Calculated properties

1. Zr$_3$Rh$_2$PdAl$_3$ (P$\bar{6}$2m), (10$\bar{1}$0) surface plane, 18.5 Å thin film: r²SCAN theoretical electronic band gap 0.00 eV
2. Hf$_4$Mn$_2$Fe$_5$Co (C2/m): HISS theoretical electronic band gap 0.00 eV